amorphous InGaZnO4 quenched at 270 K/ps, Ga atom (bonded to 4 O; 3.00 Å from the defect) at interstitial H (charge -1; as H on metal; nearest metals Zn at 1.7 Å, In at 1.8 Å, Ga at 3.0 Å, Zn at 3.0 Å and Ga at 3.5 Å); r²SCAN (remark: not checked against measurements; a learned potential made the glass; usually not the lowest form at this charge; without the cell's charged background, about 0.2 eV higher per unit of positive charge; with the core hole its sign may differ); initial-state Ga 1s binding-energy shift (relative to its element's mean in the defect-free film) 0.53 eV; initial-state Ga 1s binding-energy shift (relative to the same atom without the defect) -0.15 eV
gaseous FeF2(CO)4, name: tetracarbonyldifluoroiron; binary-encounter-Bethe (BEB) theory on Hartree-Fock orbitals with an ωB97M-V threshold (remark: not checked against measurements; Hartree-Fock's electronic state may differ from DFT's; a ground state's spin is unsure); electron-impact ionization rate coefficient (Maxwellian electrons, kT = 2 eV) 9.2e-17 m³/s; electron-impact ionization rate coefficient (Maxwellian electrons, kT = 3 eV) 9.1e-16 m³/s; electron-impact ionization rate coefficient (Maxwellian electrons, kT = 5 eV) 8.2e-15 m³/s; electron-impact ionization rate coefficient (Maxwellian electrons, kT = 10 eV) 6.1e-14 m³/s
one Ta atom on free-standing monolayer 1H-WSe2 with a vacancy of one W and three of its Se neighbours (cut from the upper face), where it lands from below; r2SCAN+rVV10 (remark: the spin state depends on the k-mesh); Hirshfeld moment of Ta 0.03 μB; net spin moment 1 μB
dissociation of adsorbed cyclo[C(CH2CH3)CH2CH2CH2CH2] into cyclo[C(CH2CH3)CH2CH2CH2CH]* and H* on Ru(10-15); rev-vdW-DF2; C-H distance in the transition state (breaking bond) 1.44 Å; magnitude of the transition state's imaginary frequency (rigid slab) 692 cm-1; net Bader charge on the adsorbate in the transition state -0.15 e; zero-point correction to the forward barrier -0.09 eV
interstitial C at the coincidence interface of Pnma NiSi(010) with two sheets of graphene, one solute atom per 1.13 nm², matched at 4:21 surface cells, rotated by 12.6°, graphene strained by 2.4% and 1%; RPBE+D4 (remark: not checked against measurements; an idealized interface, with no sites tried inside the graphene); segregation energy from an interstitial site in bulk NiSi (negative if bound) (most stable site) -2.61 eV
the gas-phase reaction cod → cyclo[CH2CHCHCH2CHCHCHCH] + H2, cod: 1,5-cyclooctadiene; ωB97M(2)//PBE0-D3(BJ) (remark: the same calculation in ωB97M-V missed its lab check on main-group barriers); activation enthalpy at 298 K (one step) 284.8 kJ/mol
SiO2 (amorphous, surface OH: 4.1 nm⁻²), band of the scissor of SiH2 bonded to I and O (one mode per cell) at the reacting site after the step O-H* + SiH2I2 → O-SiH2I* + HI, 1.5 nm² surface cell; r2SCAN+rVV10 (remark: not checked against measurements; one small patch, and a learned potential made the glass; the product may have lower forms); infrared intensity (per cell, field normal to the surface) 27 km/mol
loss of one H atom from adsorbed CH3CH2CHC to the surface, forming CH3CHCHC* and H*, on Si-terminated TiSi2 (C54) (111); r2SCAN+rVV10//rev-vdW-DF2 (remark: not checked against measurements); reaction energy (each species adsorbed separately) 0.28 eV